First-principles data

O2Zr (No. 29), silver atom occupying a zirconium lattice site (Ag(Zr))
functional: DFT-r2SCAN
remark: the spin is unsure
local magnetic moment on the Ag atom in charge state -2, within its PAW sphere: 0.47 Bohr magnetons

alpha-Al2O3, interstitial silver (Ag(i))
functional: DFT-r2SCAN
remark: the spin is unsure; a lower state may be missing; the guest may have taken a host atom's site
local magnetic moment on the Ag atom in charge state +2, within its PAW sphere: 0.48 Bohr magnetons

ordered In0.125Al0.875N (No. 8), silver atom occupying an aluminum lattice site (Ag(Al)), ordered-alloy cell, site 2a, N coordination number 4, mean interatomic distance to these N atoms 1.91 Å
functional: DFT-r2SCAN
remark: the spin is unsure; this charge state isn't settled
local magnetic moment on the Ag atom in charge state 0, within its PAW sphere: 0.41 Bohr magnetons